Relaxed structures from a DFT study of Ru on Ge's site in Ge4SeS3 (P-1)

They can include metastable forms and reference structures, such as a clean host or a free molecule. Learned potentials proposed many of the starting structures, and made any amorphous part.

A periodic cell (Ge31RuS24Se8), relaxed in r2SCAN+rVV10 with forces of up to 0.25 eV/Å left:
64
Lattice="2.3529 -11.3034 -0.0003 -11.5463 -0.0593 -0.0006 -3.515 2.8268 -10.6645" pbc="T T T"
Ge -6.747 -7.457 -9.405
Ge -8.049 -1.806 -9.406
Ge -11.398 0.942 -9.349
Ge -5.672 1.098 -9.347
Ge -2.139 -1.918 -9.246
S -9.139 -7.917 -9.099
Ge -1.094 -7.11 -9.146
Ge -10.528 -4.68 -9.069
Ge -4.327 -4.65 -9.144
S -4.556 -2.223 -9.099
S -13.774 0.477 -9.063
S -8.07 0.634 -9.079
S -3.438 -7.773 -8.969
S -6.749 -5.04 -9.034
S -10.425 -2.228 -8.988
S -12.702 -4.984 -8.086
Se -7.48 -2.181 -6.951
S -10.893 0.603 -6.985
S -5.12 0.626 -7.033
Se -0.452 -7.907 -6.879
Se -6.312 -7.84 -6.914
S -9.591 -5.115 -6.925
Ge -4.981 -1.773 -6.765
Ge -9.483 -7.539 -6.735
S -4.005 -4.937 -6.712
Ge -7.249 -4.699 -6.669
Se -1.771 -2.094 -6.696
Ge -8.512 0.942 -6.703
Ge -2.728 0.897 -6.706
Ge -3.832 -7.34 -6.603
Ge -10.81 -1.787 -6.639
Ru -1.875 -4.392 -5.717
Ge -1.787 -6.555 -4.206
Ge -11.282 -4.096 -4.206
Ge -5.458 -3.883 -4.123
Ge -3.131 -0.964 -4.09
Ge -9.899 -9.539 -4.01
Ge -4.211 -9.446 -4.036
Ge -7.687 -6.806 -4.008
Ge -8.975 -1.086 -4.033
S -3.03 -3.449 -3.857
S -1.84 -8.983 -3.818
Se -10.885 -6.496 -3.75
S -8.942 -3.513 -3.825
Se -6.431 -0.695 -3.809
S -7.533 -9.194 -3.684
Se -5.203 -6.387 -3.743
Se -12.158 -0.748 -3.742
S -0.134 -3.527 -1.85
S -2.331 -6.232 -1.84
S -5.913 -3.499 -1.728
S -3.568 -0.578 -1.706
S -4.602 -9.169 -1.636
S 1.138 -9.154 -1.637
S -8.09 -6.342 -1.624
S -9.279 -0.72 -1.636
Ge -2.468 -3.874 -1.477
Ge -1.287 -9.446 -1.435
Ge -8.308 -3.916 -1.432
Ge -7.016 -9.584 -1.311
Ge -4.662 -6.75 -1.287
Ge -11.651 -1.17 -1.292
Ge -5.937 -1.071 -1.341
Ge -10.447 -6.8 -1.247

A periodic cell (Ge31RuS24Se8, charge +2), relaxed in r2SCAN+rVV10 with forces of up to 0.12 eV/Å left:
64
Lattice="2.3529 -11.3034 -0.0003 -11.5463 -0.0593 -0.0006 -3.515 2.8268 -10.6645" pbc="T T T"
Ge -1.343 -7.301 -9.901
Ge -10.347 -4.556 -9.677
Ge -6.853 -7.436 -9.36
Ge -7.982 -1.788 -9.426
Ge -5.713 1.002 -9.394
S -12.728 -4.96 -9.255
S -3.535 -7.889 -9.195
Ge -4.461 -4.687 -9.21
Ge -2.168 -1.849 -9.174
Ge -11.436 0.932 -9.24
S -9.21 -7.934 -9.051
S -10.354 -2.178 -9.127
S -8.065 0.62 -9.053
S -4.52 -2.27 -8.978
S -6.898 -5.014 -8.914
S -13.808 0.488 -8.897
Se -0.67 -7.562 -7.242
S -10.17 -5.045 -7.195
Ru -1.236 -5.014 -7.053
S -3.609 -5.139 -6.951
S -5.202 0.601 -7.014
Se -6.297 -7.822 -6.9
Se -7.49 -2.162 -6.901
S -10.894 0.539 -6.918
Ge -9.746 -7.384 -6.769
Se -1.524 -2.569 -6.804
Ge -3.755 -7.496 -6.738
Ge -10.646 -1.886 -6.709
Ge -7.659 -4.654 -6.641
Ge -4.963 -1.817 -6.63
Ge -8.511 0.959 -6.647
Ge -2.937 1.144 -6.601
Ge -4.174 -9.477 -3.976
Ge -1.922 -6.626 -3.956
Ge -8.828 -1.141 -3.969
Ge -9.872 -9.52 -3.918
Ge -7.677 -6.777 -3.913
Ge -11.073 -3.839 -3.911
Ge -5.32 -3.848 -3.943
Ge -3.098 -1.057 -3.933
S -1.8 -9.04 -3.707
Se -10.927 -6.38 -3.738
Se -5.157 -6.378 -3.728
Se -6.341 -0.709 -3.692
S -7.518 -9.188 -3.587
S -8.713 -3.53 -3.591
S -2.968 -3.431 -3.596
Se -12.139 -0.744 -3.603
S -4.603 -9.167 -1.576
S -2.296 -6.255 -1.579
S -5.802 -3.521 -1.572
S -9.2 -0.723 -1.561
S -3.522 -0.595 -1.611
S 1.073 -9.082 -1.545
S -8.083 -6.353 -1.522
S -0.019 -3.439 -1.502
Ge -6.952 -9.608 -1.266
Ge -1.355 -9.476 -1.318
Ge -4.671 -6.733 -1.246
Ge 1.026 -6.639 -1.249
Ge -8.17 -3.926 -1.218
Ge -2.425 -3.84 -1.248
Ge -11.508 -1.123 -1.197
Ge -5.863 -1.096 -1.198

A periodic cell (Ge31RuS24Se8, charge +2, atomic moments summing to 1.6 μB), relaxed in r2SCAN+rVV10 with forces of up to 0.28 eV/Å left:
64
Lattice="2.3529 -11.3034 -0.0003 -11.5463 -0.0593 -0.0006 -3.515 2.8268 -10.6645" pbc="T T T"
Ge -1.28 -7.354 -9.862
Ge -10.393 -4.482 -9.702
Ge -7.969 -1.783 -9.443
Ge -5.703 0.995 -9.398
Ge -6.83 -7.434 -9.346
S -12.769 -4.986 -9.279
Ge -2.189 -1.8 -9.289
Ge -11.443 0.98 -9.272
S -3.515 -7.896 -9.164
Ge -4.489 -4.653 -9.173
S -9.199 -7.893 -9.054
S -10.356 -2.152 -9.15
S -8.067 0.612 -9.067
S -4.544 -2.251 -8.979
S -6.901 -5.022 -8.866
S -13.826 0.54 -8.929
Se -0.662 -7.57 -7.201
S -10.191 -5.002 -7.209
Ru -1.204 -4.964 -7.071
S -5.204 0.629 -7.01
Se -6.278 -7.822 -6.892
S -3.558 -5.146 -6.936
Se -1.567 -2.491 -6.872
Se -7.523 -2.143 -6.916
S -10.906 0.547 -6.943
Ge -9.735 -7.351 -6.765
Ge -3.738 -7.536 -6.737
Ge -10.676 -1.864 -6.724
Ge -8.526 0.953 -6.665
Ge -7.682 -4.62 -6.593
Ge -4.986 -1.791 -6.627
Ge -2.91 1.126 -6.624
Ge -4.158 -9.5 -3.994
Ge -8.848 -1.118 -3.984
Ge -9.891 -9.515 -3.935
Ge -7.705 -6.774 -3.906
Ge -1.956 -6.664 -3.948
Ge -5.321 -3.858 -3.945
Ge -11.11 -3.84 -3.932
Ge -3.102 -1.063 -3.932
Se -10.962 -6.378 -3.766
S -1.789 -9.072 -3.703
Se -5.188 -6.383 -3.69
Se -12.14 -0.739 -3.681
Se -6.343 -0.728 -3.726
S -7.53 -9.178 -3.612
S -8.737 -3.514 -3.636
S -2.968 -3.446 -3.599
S -4.597 -9.179 -1.595
S 1.088 -9.084 -1.558
S -2.325 -6.291 -1.56
S -5.816 -3.506 -1.598
S -9.231 -0.719 -1.588
S -3.511 -0.6 -1.599
S -8.125 -6.331 -1.523
S -0.035 -3.476 -1.549
Ge -6.966 -9.616 -1.296
Ge -1.329 -9.485 -1.323
Ge 0.994 -6.631 -1.281
Ge -8.196 -3.89 -1.263
Ge -2.435 -3.866 -1.256
Ge -4.682 -6.777 -1.234
Ge -11.575 -1.134 -1.243
Ge -5.87 -1.081 -1.224

A periodic cell (Ge31RuS24Se8, charge +4), relaxed in r2SCAN+rVV10 with forces of up to 0.13 eV/Å left:
64
Lattice="2.3529 -11.3034 -0.0003 -11.5463 -0.0593 -0.0006 -3.515 2.8268 -10.6645" pbc="T T T"
Ge -1.36 -7.299 -10.008
Ge -10.506 -4.38 -9.952
Ge -7.975 -1.786 -9.498
Ge -5.702 0.995 -9.448
Ge -6.785 -7.451 -9.333
S -12.834 -4.958 -9.327
Ge -11.409 0.971 -9.282
S -3.524 -7.912 -9.211
S -10.341 -2.128 -9.21
Ge -2.163 -1.799 -9.234
S -9.151 -7.92 -9.066
Ge -4.42 -4.668 -9.113
S -8.039 0.587 -9.078
S -4.508 -2.267 -8.953
S -6.815 -5.045 -8.863
S -13.786 0.53 -8.93
S -10.191 -5.016 -7.38
Se -0.646 -7.553 -7.33
Ru -1.157 -4.993 -7.162
S -5.18 0.621 -7.085
Se -7.5 -2.171 -7.015
S -10.861 0.513 -6.952
Se -6.242 -7.854 -6.876
S -3.508 -5.174 -6.91
Se -1.493 -2.536 -6.871
Ge -3.695 -7.558 -6.753
Ge -9.744 -7.329 -6.809
Ge -10.633 -1.899 -6.757
Ge -8.5 0.924 -6.656
Ge -2.905 1.171 -6.654
Ge -7.738 -4.636 -6.645
Ge -4.975 -1.782 -6.622
Ge -4.157 -9.489 -3.992
Ge -8.87 -1.095 -3.981
Ge -9.879 -9.514 -3.897
Ge -7.703 -6.781 -3.872
Ge -2.001 -6.678 -3.908
Ge -5.315 -3.866 -3.939
Ge -11.142 -3.819 -3.928
Ge -3.1 -1.07 -3.925
Se -11.001 -6.358 -3.755
S -1.801 -9.081 -3.658
Se -6.37 -0.71 -3.702
Se -5.208 -6.378 -3.559
S -8.776 -3.489 -3.621
Se -12.149 -0.738 -3.574
S -7.523 -9.174 -3.514
S -2.972 -3.443 -3.533
S -4.596 -9.199 -1.558
S -5.851 -3.485 -1.607
S -9.233 -0.718 -1.559
S -3.541 -0.607 -1.605
S 1.04 -9.064 -1.538
S -8.174 -6.267 -1.5
S -2.351 -6.306 -1.484
S -0.061 -3.455 -1.503
Ge -1.373 -9.504 -1.279
Ge 0.936 -6.602 -1.258
Ge -6.94 -9.631 -1.226
Ge -4.671 -6.838 -1.151
Ge -2.452 -3.877 -1.199
Ge -8.227 -3.809 -1.249
Ge -11.546 -1.135 -1.176
Ge -5.883 -1.084 -1.204

A periodic cell (Ge31RuS24Se8, charge +4, atomic moments summing to 1.6 μB), relaxed in r2SCAN+rVV10 with forces of up to 0.16 eV/Å left:
64
Lattice="2.3529 -11.3034 -0.0003 -11.5463 -0.0593 -0.0006 -3.515 2.8268 -10.6645" pbc="T T T"
Ge -1.362 -7.301 -9.992
Ge -10.462 -4.395 -9.886
Ge -7.972 -1.755 -9.51
Ge -5.708 1.008 -9.457
Ge -6.838 -7.428 -9.337
S -12.802 -4.96 -9.31
Ge -11.425 0.982 -9.263
S -3.543 -7.904 -9.22
Ge -4.423 -4.698 -9.15
S -10.353 -2.083 -9.196
Ge -2.158 -1.841 -9.214
S -8.037 0.623 -9.077
S -9.216 -7.891 -9.049
S -6.846 -5.022 -8.881
S -4.491 -2.293 -8.939
S -13.784 0.492 -8.905
Se -0.721 -7.552 -7.28
S -10.203 -4.958 -7.268
Ru -1.143 -4.99 -7.116
S -5.17 0.612 -7.087
Se -7.499 -2.165 -6.991
Se -6.27 -7.837 -6.877
S -3.513 -5.183 -6.898
S -10.856 0.543 -6.931
Ge -3.717 -7.563 -6.764
Ge -9.8 -7.301 -6.806
Se -1.468 -2.565 -6.832
Ge -10.593 -1.852 -6.775
Ge -8.482 0.954 -6.654
Ge -7.675 -4.633 -6.633
Ge -4.986 -1.788 -6.609
Ge -2.906 1.132 -6.627
Ge -4.168 -9.484 -3.983
Ge -5.324 -3.863 -3.952
Ge -8.875 -1.13 -3.982
Ge -9.877 -9.512 -3.893
Ge -7.694 -6.8 -3.874
Ge -1.971 -6.675 -3.917
Ge -11.119 -3.831 -3.924
Ge -3.104 -1.072 -3.937
S -1.802 -9.083 -3.679
Se -10.976 -6.366 -3.746
Se -5.195 -6.384 -3.654
Se -6.382 -0.713 -3.723
S -7.522 -9.193 -3.551
S -8.753 -3.519 -3.626
S -2.978 -3.446 -3.567
Se -12.162 -0.733 -3.58
S -4.608 -9.191 -1.568
S -5.837 -3.499 -1.607
S -9.235 -0.727 -1.566
S -3.551 -0.608 -1.625
S 1.039 -9.069 -1.534
S -8.143 -6.305 -1.492
S -2.336 -6.293 -1.517
S -0.041 -3.461 -1.511
Ge -1.383 -9.502 -1.302
Ge 0.954 -6.611 -1.252
Ge -8.211 -3.851 -1.252
Ge -6.955 -9.631 -1.248
Ge -4.683 -6.797 -1.209
Ge -2.431 -3.867 -1.23
Ge -11.543 -1.146 -1.183
Ge -5.891 -1.087 -1.221

A periodic cell (Ge31RuS24Se8, charge -2), relaxed in r2SCAN+rVV10 with forces of up to 0.17 eV/Å left:
64
Lattice="2.3529 -11.3034 -0.0003 -11.5463 -0.0593 -0.0006 -3.515 2.8268 -10.6645" pbc="T T T"
Ge -6.85 -7.465 -9.445
Ge -8.01 -1.842 -9.399
Ge -11.438 0.946 -9.387
Ge -5.668 1.076 -9.358
Ge -13.676 -2.015 -9.252
Ge -1.165 -7.103 -9.203
Ge -4.46 -4.68 -9.235
S -9.22 -7.917 -9.118
S -6.919 -5.05 -9.111
Ge -10.612 -4.713 -9.085
S -4.556 -2.24 -9.091
S -13.792 0.456 -9.091
S -8.063 0.595 -9.062
S -3.49 -7.806 -9.012
S -10.394 -2.262 -9.02
S -1.276 -4.933 -8.108
Se -6.388 -7.878 -6.955
S -10.951 0.623 -7.014
S -5.113 0.609 -7.035
Se -0.517 -7.909 -6.93
S -9.665 -5.116 -6.949
S -4.258 -4.966 -6.889
Se -7.456 -2.229 -6.919
Ge -9.566 -7.529 -6.73
Ge -7.229 -4.763 -6.714
Se -1.737 -2.088 -6.709
Ge -4.951 -1.796 -6.747
Ge -8.578 0.93 -6.694
Ge -2.718 0.894 -6.724
Ge -3.916 -7.297 -6.646
Ge -10.737 -1.764 -6.643
Ru -1.994 -4.416 -5.723
Ge -11.391 -3.983 -4.728
Ge -1.71 -6.389 -4.242
Ge -3.08 -0.966 -4.076
Ge -9.945 -9.502 -4
Ge -4.175 -9.421 -4.035
Ge -7.721 -6.783 -3.96
Ge -5.552 -3.765 -3.988
Ge -8.8 -1.346 -3.965
S -1.841 -8.924 -3.825
Se -10.841 -6.418 -3.833
Se -5.233 -6.315 -3.782
S -3.039 -3.416 -3.838
Se -6.321 -0.648 -3.765
S -7.563 -9.199 -3.71
Se -12.126 -0.698 -3.73
S -8.412 -3.638 -3.625
S -2.301 -6.169 -1.866
S -0.062 -3.475 -1.899
S -4.632 -9.124 -1.653
S -3.488 -0.527 -1.681
S 1.095 -9.059 -1.633
S -8.038 -6.399 -1.575
S -5.67 -3.487 -1.577
S -9.225 -0.757 -1.625
Ge -1.303 -9.38 -1.461
Ge -2.342 -3.8 -1.47
Ge -7.041 -9.619 -1.361
Ge -4.655 -6.687 -1.35
Ge -10.46 -6.674 -1.34
Ge -8.108 -3.929 -1.335
Ge -11.608 -1.227 -1.282
Ge -5.815 -1.052 -1.293

A periodic cell (Ge31RuS24Se8, charge -2, atomic moments summing to 1.5 μB), relaxed in r2SCAN+rVV10 with forces of up to 0.17 eV/Å left:
64
Lattice="2.3529 -11.3034 -0.0003 -11.5463 -0.0593 -0.0006 -3.515 2.8268 -10.6645" pbc="T T T"
Ge -6.81 -7.45 -9.425
Ge -8.014 -1.83 -9.401
Ge -11.424 0.984 -9.363
Ge -13.695 -1.915 -9.291
Ge -5.627 1.068 -9.342
Ge -1.121 -7.081 -9.17
Ge -4.39 -4.668 -9.192
S -9.186 -7.893 -9.08
S -6.838 -5.043 -9.067
Ge -10.568 -4.672 -9.085
S -4.561 -2.229 -9.074
S -13.798 0.559 -9.082
S -8.031 0.61 -9.064
S -3.445 -7.813 -9
S -10.396 -2.228 -8.996
S -1.222 -4.876 -8.118
S -10.882 0.627 -6.999
S -5.098 0.609 -7.006
Se -6.344 -7.86 -6.932
Se -0.503 -7.871 -6.89
S -9.634 -5.09 -6.932
Se -7.465 -2.2 -6.926
S -4.142 -4.973 -6.818
Se -1.77 -1.985 -6.783
Ge -9.546 -7.499 -6.692
Ge -7.252 -4.725 -6.674
Ge -4.955 -1.791 -6.727
Ge -8.515 0.94 -6.688
Ge -2.701 0.905 -6.694
Ge -3.872 -7.336 -6.624
Ge -10.819 -1.763 -6.638
Ru -1.978 -4.327 -5.742
Ge -11.435 -4.079 -4.455
Ge -1.817 -6.415 -4.433
Ge -9.951 -9.501 -3.968
Ge -4.036 -9.514 -4
Ge -5.517 -3.831 -4.008
Ge -8.84 -1.25 -3.966
Ge -3.168 -0.924 -3.995
Ge -7.738 -6.776 -3.947
Se -10.899 -6.463 -3.833
S -3.077 -3.409 -3.849
Se -12.171 -0.711 -3.751
S -7.566 -9.181 -3.685
S -1.719 -9.228 -3.723
Se -5.249 -6.364 -3.745
S -8.622 -3.572 -3.683
Se -6.342 -0.738 -3.724
S -2.34 -6.239 -1.905
S -0.134 -3.524 -1.932
S -4.591 -9.174 -1.636
S 1.126 -9.097 -1.601
S -8.121 -6.352 -1.575
S -5.766 -3.546 -1.598
S -9.265 -0.728 -1.617
S -3.467 -0.691 -1.588
Ge -2.442 -3.898 -1.487
Ge -1.281 -9.517 -1.419
Ge -8.221 -3.899 -1.387
Ge -7.01 -9.59 -1.344
Ge -4.632 -6.745 -1.315
Ge 1.015 -6.655 -1.324
Ge -11.656 -1.222 -1.325
Ge -5.828 -1.134 -1.247

A periodic cell (Ge31RuS24Se8, charge -1, atomic moments summing to 0.8 μB), relaxed in r2SCAN+rVV10 with forces of up to 0.17 eV/Å left:
64
Lattice="2.3529 -11.3034 -0.0003 -11.5463 -0.0593 -0.0006 -3.515 2.8268 -10.6645" pbc="T T T"
Ge -6.813 -7.456 -9.423
Ge -8.028 -1.821 -9.41
Ge -11.406 0.93 -9.366
Ge -5.654 1.081 -9.364
Ge -13.683 -1.996 -9.265
Ge -1.141 -7.109 -9.186
Ge -4.412 -4.677 -9.197
S -9.184 -7.931 -9.1
S -6.849 -5.042 -9.064
Ge -10.573 -4.695 -9.072
S -4.561 -2.237 -9.103
S -13.772 0.466 -9.085
S -8.053 0.617 -9.084
S -3.471 -7.799 -9.002
S -10.409 -2.245 -8.989
S -1.227 -4.925 -8.112
S -10.892 0.583 -6.991
S -5.108 0.615 -7.041
Se -6.358 -7.871 -6.941
Se -0.49 -7.905 -6.915
S -9.64 -5.11 -6.924
Se -7.476 -2.199 -6.944
S -4.149 -4.972 -6.818
Ge -4.971 -1.787 -6.764
Ge -9.534 -7.534 -6.727
Ge -7.258 -4.725 -6.673
Se -1.769 -2.084 -6.719
Ge -8.515 0.926 -6.705
Ge -2.72 0.898 -6.721
Ge -3.887 -7.327 -6.636
Ge -10.805 -1.795 -6.629
Ru -1.951 -4.395 -5.746
Ge -11.362 -4.079 -4.502
Ge -1.768 -6.483 -4.247
Ge -3.098 -0.95 -4.085
Ge -9.924 -9.508 -4.003
Ge -4.195 -9.424 -4.032
Ge -7.715 -6.776 -3.974
Ge -5.499 -3.804 -4.043
Ge -8.833 -1.218 -4.015
S -3.045 -3.426 -3.867
S -1.844 -8.943 -3.83
Se -10.871 -6.467 -3.812
Se -5.227 -6.338 -3.766
Se -6.334 -0.65 -3.781
S -7.556 -9.18 -3.697
S -8.612 -3.552 -3.732
Se -12.134 -0.712 -3.75
S -0.088 -3.51 -1.95
S -2.326 -6.198 -1.871
S -3.501 -0.54 -1.693
S -4.621 -9.134 -1.643
S 1.114 -9.085 -1.633
S -8.073 -6.341 -1.598
S -5.761 -3.478 -1.644
S -9.236 -0.727 -1.648
Ge -2.388 -3.836 -1.501
Ge -1.29 -9.398 -1.448
Ge -8.199 -3.875 -1.424
Ge -7.034 -9.595 -1.341
Ge -10.463 -6.706 -1.302
Ge -4.669 -6.706 -1.323
Ge -11.609 -1.219 -1.319
Ge -5.845 -1.048 -1.311

A periodic cell (Ge31RuS24Se8, charge +1, atomic moments summing to 0.8 μB), relaxed in r2SCAN+rVV10 with forces of up to 0.29 eV/Å left:
64
Lattice="2.3529 -11.3034 -0.0003 -11.5463 -0.0593 -0.0006 -3.515 2.8268 -10.6645" pbc="T T T"
Ge -1.207 -7.369 -9.709
Ge -10.323 -4.553 -9.633
Ge -6.853 -7.406 -9.364
Ge -7.997 -1.764 -9.441
Ge -5.705 0.999 -9.381
Ge -2.206 -1.819 -9.282
Ge -11.464 0.987 -9.281
S -12.694 -5.007 -9.243
Ge -4.488 -4.667 -9.214
S -9.222 -7.879 -9.052
S -3.482 -7.885 -9.145
S -10.371 -2.168 -9.132
S -8.085 0.644 -9.07
S -4.555 -2.257 -8.998
S -6.922 -5 -8.891
S -13.848 0.536 -8.932
S -10.158 -4.998 -7.162
Se -0.657 -7.568 -7.109
S -3.602 -5.116 -6.953
Ru -1.234 -4.957 -7.019
S -10.927 0.571 -6.957
S -5.21 0.623 -6.989
Se -6.298 -7.793 -6.907
Se -1.585 -2.491 -6.86
Se -7.53 -2.127 -6.906
Ge -3.763 -7.486 -6.722
Ge -9.713 -7.347 -6.749
Ge -10.694 -1.845 -6.725
Ge -8.545 0.981 -6.677
Ge -7.657 -4.611 -6.594
Ge -4.994 -1.803 -6.644
Ge -2.913 1.096 -6.614
Ge -4.165 -9.495 -3.99
Ge -1.932 -6.668 -3.956
Ge -5.324 -3.863 -3.962
Ge -8.848 -1.116 -3.98
Ge -9.906 -9.522 -3.946
Ge -7.707 -6.773 -3.924
Ge -11.108 -3.856 -3.937
Ge -3.096 -1.083 -3.948
Se -10.944 -6.392 -3.755
S -1.791 -9.078 -3.717
Se -5.182 -6.385 -3.742
Se -12.13 -0.754 -3.711
Se -6.34 -0.726 -3.736
S -7.54 -9.179 -3.631
S -8.737 -3.516 -3.649
S -2.971 -3.466 -3.632
S -4.605 -9.159 -1.6
S 1.104 -9.108 -1.577
S -2.306 -6.283 -1.591
S -5.821 -3.511 -1.6
S -0.033 -3.482 -1.56
S -9.237 -0.712 -1.59
S -3.505 -0.617 -1.611
S -8.107 -6.343 -1.542
Ge -6.973 -9.599 -1.301
Ge -1.308 -9.495 -1.329
Ge -4.681 -6.739 -1.258
Ge 1.02 -6.675 -1.272
Ge -8.204 -3.908 -1.274
Ge -2.435 -3.863 -1.279
Ge -11.591 -1.13 -1.249
Ge -5.871 -1.083 -1.236

A periodic cell (Ge31RuS24Se8, charge +3, atomic moments summing to 0.8 μB), relaxed in r2SCAN+rVV10 with forces of up to 0.15 eV/Å left:
64
Lattice="2.3529 -11.3034 -0.0003 -11.5463 -0.0593 -0.0006 -3.515 2.8268 -10.6645" pbc="T T T"
Ge -1.358 -7.3 -9.978
Ge -10.463 -4.415 -9.872
Ge -7.969 -1.779 -9.456
Ge -5.706 1.007 -9.427
Ge -6.818 -7.439 -9.345
S -12.816 -4.957 -9.31
Ge -11.415 0.96 -9.259
S -3.529 -7.898 -9.206
Ge -4.443 -4.677 -9.154
S -10.352 -2.116 -9.181
Ge -2.169 -1.818 -9.221
S -9.179 -7.921 -9.064
S -8.045 0.615 -9.065
S -4.519 -2.265 -8.974
S -6.862 -5.022 -8.891
S -13.794 0.517 -8.923
Se -0.656 -7.552 -7.302
S -10.198 -5.021 -7.296
Ru -1.183 -4.99 -7.129
S -5.181 0.612 -7.06
Se -6.259 -7.822 -6.884
S -3.545 -5.157 -6.917
Se -7.498 -2.158 -6.945
S -10.877 0.542 -6.932
Ge -9.748 -7.34 -6.798
Se -1.512 -2.535 -6.849
Ge -3.712 -7.532 -6.745
Ge -10.644 -1.88 -6.743
Ge -8.502 0.958 -6.651
Ge -7.714 -4.64 -6.648
Ge -4.968 -1.801 -6.634
Ge -2.909 1.159 -6.642
Ge -4.166 -9.495 -3.987
Ge -8.856 -1.12 -3.989
Ge -9.877 -9.517 -3.911
Ge -7.693 -6.784 -3.89
Ge -1.974 -6.667 -3.926
Ge -5.326 -3.862 -3.945
Ge -11.12 -3.832 -3.929
Ge -3.105 -1.07 -3.937
Se -10.973 -6.372 -3.754
S -1.802 -9.075 -3.681
Se -6.362 -0.718 -3.703
S -7.523 -9.182 -3.556
Se -5.19 -6.387 -3.649
S -8.756 -3.513 -3.617
S -2.975 -3.444 -3.574
Se -12.151 -0.741 -3.587
S -4.604 -9.193 -1.571
S -5.835 -3.507 -1.595
S -9.223 -0.722 -1.568
S -3.535 -0.609 -1.614
S 1.047 -9.074 -1.544
S -8.142 -6.303 -1.501
S -2.331 -6.285 -1.522
S -0.046 -3.449 -1.513
Ge -1.372 -9.502 -1.3
Ge 0.959 -6.616 -1.263
Ge -6.952 -9.626 -1.249
Ge -4.677 -6.795 -1.202
Ge -8.213 -3.852 -1.239
Ge -2.447 -3.855 -1.23
Ge -11.53 -1.134 -1.188
Ge -5.877 -1.095 -1.203

A periodic cell (Ge31RuS24Se8, charge +3, atomic moments summing to 2.4 μB), relaxed in r2SCAN+rVV10 with forces of up to 0.16 eV/Å left:
64
Lattice="2.3529 -11.3034 -0.0003 -11.5463 -0.0593 -0.0006 -3.515 2.8268 -10.6645" pbc="T T T"
Ge -1.295 -7.339 -9.893
Ge -10.437 -4.416 -9.818
Ge -7.976 -1.762 -9.483
Ge -5.699 0.988 -9.422
Ge -6.846 -7.417 -9.334
S -12.777 -4.975 -9.283
Ge -2.179 -1.823 -9.266
Ge -11.449 1.005 -9.279
S -3.529 -7.908 -9.189
Ge -4.437 -4.685 -9.163
S -10.364 -2.096 -9.183
S -8.052 0.618 -9.075
S -9.231 -7.863 -9.044
S -4.52 -2.283 -8.954
S -6.856 -5.014 -8.867
S -13.819 0.526 -8.931
Se -0.726 -7.547 -7.185
S -10.205 -4.935 -7.222
Ru -1.167 -4.97 -7.075
Se -7.504 -2.151 -6.96
S -5.177 0.624 -7.033
Se -6.28 -7.829 -6.879
S -3.524 -5.175 -6.898
Se -1.497 -2.53 -6.861
S -10.88 0.569 -6.945
Ge -3.733 -7.562 -6.763
Ge -9.793 -7.287 -6.793
Ge -10.627 -1.827 -6.764
Ge -8.504 0.955 -6.664
Ge -7.667 -4.614 -6.609
Ge -4.984 -1.786 -6.609
Ge -2.891 1.111 -6.636
Ge -4.146 -9.496 -3.99
Ge -5.322 -3.865 -3.961
Ge -8.863 -1.13 -3.977
Ge -9.888 -9.516 -3.906
Ge -7.704 -6.799 -3.881
Ge -1.963 -6.693 -3.924
Ge -11.128 -3.843 -3.925
Ge -3.101 -1.071 -3.936
S -1.779 -9.097 -3.677
Se -10.975 -6.376 -3.742
Se -5.203 -6.383 -3.669
Se -12.146 -0.738 -3.668
Se -6.359 -0.723 -3.735
S -7.527 -9.19 -3.593
S -8.754 -3.527 -3.643
S -2.973 -3.458 -3.598
S -4.599 -9.193 -1.585
S -5.826 -3.511 -1.616
S -9.235 -0.718 -1.58
S -3.518 -0.623 -1.606
S 1.082 -9.085 -1.533
S -8.134 -6.317 -1.499
S -2.337 -6.307 -1.537
S -0.045 -3.478 -1.54
Ge -6.963 -9.621 -1.279
Ge -1.335 -9.512 -1.299
Ge -8.207 -3.861 -1.271
Ge -2.441 -3.876 -1.257
Ge -4.683 -6.803 -1.223
Ge 0.976 -6.629 -1.248
Ge -11.579 -1.136 -1.231
Ge -5.874 -1.091 -1.232

A periodic cell (Ge31RuS24Se8, charge -4), relaxed in r2SCAN+rVV10 with forces of up to 0.19 eV/Å left:
64
Lattice="2.3529 -11.3034 -0.0003 -11.5463 -0.0593 -0.0006 -3.515 2.8268 -10.6645" pbc="T T T"
Ge -6.863 -7.429 -9.481
Ge -13.704 -1.866 -9.363
Ge -7.998 -1.853 -9.402
Ge -11.449 1.037 -9.405
Ge -5.606 1.058 -9.352
Ge -4.441 -4.638 -9.281
Ge -1.101 -7.082 -9.226
S -9.224 -7.857 -9.095
S -3.426 -7.819 -9.063
S -6.919 -5.026 -9.132
Ge -10.581 -4.669 -9.139
S -4.556 -2.205 -9.066
S -13.83 0.628 -9.127
S -8.015 0.589 -9.053
S -10.385 -2.233 -9.027
S -1.246 -4.867 -8.183
Se -6.379 -7.827 -6.967
S -9.662 -5.066 -6.968
S -5.067 0.586 -7.003
S -10.915 0.691 -7.037
Se -0.548 -7.856 -6.912
S -4.237 -4.966 -6.949
Se -7.452 -2.216 -6.903
Se -1.756 -1.942 -6.878
Ge -9.607 -7.456 -6.673
Ge -3.904 -7.296 -6.696
Ge -7.234 -4.752 -6.728
Ge -4.923 -1.814 -6.697
Ge -10.81 -1.723 -6.663
Ge -2.656 0.885 -6.729
Ge -8.557 0.98 -6.705
Ru -2.019 -4.313 -5.722
Ge -11.481 -3.976 -4.706
Ge -1.918 -6.398 -4.635
Ge -3.912 -9.489 -3.984
Ge -5.465 -3.827 -3.964
Ge -3.167 -0.95 -3.96
Ge -10.001 -9.46 -3.945
Ge -7.761 -6.705 -3.924
Se -10.888 -6.426 -3.89
Ge -8.849 -1.33 -3.929
S -3.034 -3.441 -3.813
Se -12.182 -0.691 -3.76
S -1.596 -9.398 -3.673
S -7.591 -9.132 -3.698
Se -5.234 -6.35 -3.749
Se -6.359 -0.73 -3.715
S -8.484 -3.604 -3.595
S -0.103 -3.509 -1.875
S -2.316 -6.268 -1.816
S -4.574 -9.148 -1.645
S 1.137 -9.084 -1.574
S -9.283 -0.738 -1.602
S -8.108 -6.364 -1.541
S -5.667 -3.54 -1.548
S -3.434 -0.762 -1.533
Ge -7.003 -9.591 -1.382
Ge -1.254 -9.575 -1.385
Ge 0.978 -6.604 -1.431
Ge -2.393 -3.933 -1.428
Ge -4.595 -6.706 -1.298
Ge -8.131 -3.924 -1.336
Ge -0.145 -1.189 -1.309
Ge -5.791 -1.146 -1.234
